{"formula": "indium gallium zinc oxide", "sg": "P2/m, monoclinic", "case": "gallium–zinc complex (GaZn–ZnGa), Ga and Zn ordered in rows, charge +1, spin 1/2, about C1 symmetry, nucleus: O with 1 Zn at 1.97 Å and 3 In at 2.17 to 2.19 Å, 2.92 Å from the atom with the most spin", "xc": "HSE06", "l = 1 component of the spin population in the atom's PAW sphere [electrons]": 0.028}
{"formula": "gas-phase ion-pair formation e⁻ + InH2Me → InHMe⁺ + H⁻ + e⁻", "xc": "B2GP-PLYP-D3(BJ)//ωB97X-D3(BJ)", "remark": "not checked against measurements", "thermodynamic threshold energy at 0 K [eV]": 8.61}
{"formula": "first transition state in the aqueous cleavage of the Hf-O bond of Hf(OH)3-OTi(OH)3 (a cluster model of doped or mixed HfO2) by HCl", "case": "3 further explicit waters, etchant at 1 mol/L, its parts already together, a path on which the metal first binds the new group; at this point: Hf-Cl forms", "xc": "B3LYP-D4/C-PCM", "r(Hf–O_leaving) [angstrom]": 2.044, "imaginary frequency magnitude [cm-1]": 108, "hafnium–chlorine separation along the forming bond [angstrom]": 3.279, "forming bond–leaving group bond angle [deg]": 79}
{"formula": "an isolated pair of neutral K and Ba atoms", "case": "lowest electronic state found, relative to the separate atoms", "xc": "scalar-relativistic ωB97M-V", "remark": "not checked against measurements", "potential energy of interaction with the atoms 0.6 Å apart [eV]": 1032.0, "potential energy of interaction with the atoms 0.7 Å apart [eV]": 625.9, "potential energy of interaction with the atoms 0.8 Å apart [eV]": 406.3, "potential energy of interaction with the atoms 0.9 Å apart [eV]": 276.8, "potential energy of interaction with the atoms 1 Å apart [eV]": 193.1, "potential energy of interaction with the atoms 1.1 Å apart [eV]": 134.4}